Calculated properties

| compound | symmetry | system | method | remark | surface energy σ [J/m2] |
|---|---|---|---|---|---|
| Ag1 As1 Cu2 S4(112) slab | #82 | - | r²SCAN+rVV10 | may be polar | 0.5 |
| corundum-type cobaltic oxide(0001) slab | - | ISPIN = 1 | DFT-r2SCAN | - | 2.0 |
| Ca2 Fe3 Ru1 Si4(10-1) slab | #1 | - | DFT-r2SCAN | - | 1.5 |
| MnTe2 | P-3m1 | (0001) surface | r²SCAN+rVV10 | - | 0.2 |
| Al1 N1 O4(100) slab | #4 | - | DFT-r2SCAN | - | 0.4 |
| BaV2S5 | Pmmn | (211) surface | r²SCAN+rVV10 | - | 0.4 |
| arsenic pentafluoride(02-21) slab | #155 | - | r²SCAN+rVV10 | - | 0.1 |
| WS2 | Pnma | (001) surface | DFT-r2SCAN | - | 0.0 |
| Ni1 Sn1 Ta1(210) slab | #216 | ISPIN = 1 | DFT-r2SCAN | perhaps lowered by a distortion | 1.5 |
| FeGa2Ge | P42nm | (101) surface, no spin | DFT-r2SCAN | may be polar | 1.0 |
| Ge2 Mn1 Mo1 Sm1(102) slab | #129 | - | DFT-r2SCAN | - | 1.4 |
| As2 O6 Pt1(2-1-12) slab | #162 | - | DFT-r2SCAN | perhaps lowered by a distortion | 0.7 |
| LaPd5 | P6/mmm | (21-31) surface | DFT-r2SCAN | - | 1.5 |
| Li2MgZnP2 | P-4m2 | (101) surface | DFT-r2SCAN | may be polar | 0.8 |
| Ni4 Sc1 Si2(201) slab | #136 | ISPIN = 1 | DFT-r2SCAN | - | 2.1 |
| Al1 Mn6 Rh1(100) slab | #38 | - | DFT-r2SCAN | - | 1.7 |
| Br4 K1 Tl1(011) slab | #62 | - | r²SCAN+rVV10 | - | 0.1 |
| G-phase MnAl₁₂(100) slab | - | - | DFT-r2SCAN | - | 1.2 |
| Fe8 Nb1 Sc1 Zr2(11-20) slab | #156 | - | r²SCAN+rVV10 | - | 2.8 |
| wurtzite-derived Mg₂SbN₃(001) slab | - | - | r²SCAN+rVV10 | may be polar | 1.8 |
| NbCr2C2 | P-3m1 | (0001) surface, no spin | DFT-PBEsol | - | 2.9 |
| Al1 Mn1 Ta1(131) slab | #63 | - | DFT-r2SCAN | - | 2.4 |
| germania(111) slab | #14 | - | DFT-r2SCAN | - | 1.3 |
| Mn1 Pd1 Pt1(111) slab | #47 | - | DFT-r2SCAN | - | 1.9 |
| Al1 Ga1 Hf2 Mn6 Nb2(01-12) slab | #160 | - | DFT-r2SCAN | - | 2.1 |
| Fe1 Nb1 Te2(010) slab | #53 | - | DFT-r2SCAN | - | 0.1 |
| O4 Si1 V2(100) slab | #227 | - | r²SCAN+U | may be polar | 1.7 |
| As14 Cr1 Cs10 I2 O4(01-1) slab | #1 | ISPIN = 1 | r²SCAN+rVV10 | may be polar | 0.2 |
| Cd2 Mg1 Se2 Te1(001) slab | #119 | - | r²SCAN+rVV10 | - | 0.5 |
| As1 Fr1 Rb2(331) slab | #225 | - | DFT-r2SCAN | perhaps lowered by a distortion | 0.2 |
| Cu1 S4 Y1 Zr1(001) slab | #74 | - | DFT-r2SCAN | - | 0.7 |
| Mn2Be | I4/mcm | (103) surface | DFT-r2SCAN | - | 2.3 |